Computed values

PBEsol (partly with r2SCAN force constants) + T-matrix and Boltzmann transport predicts that Te on C's site in 3C-SiC (F-43m) (charge +1, 1 unpaired electron, no free-carrier scattering) (remark: the same calculation in r2SCAN missed its lab check on dopants that give free carriers; the defect's scattering is probably a little low; leaves out scattering by the defect's spin or reorientation; may not be converged in the phonon mesh) has a lattice thermal conductivity at 300 K (1e17 defects/cm³) of 477 W/(m K), a lattice thermal conductivity at 300 K (1e18 defects/cm³) of 446 W/(m K), a lattice thermal conductivity at 300 K (1e19 defects/cm³) of 345 W/(m K) and a lattice thermal conductivity at 300 K (1e20 defects/cm³) of 165 W/(m K).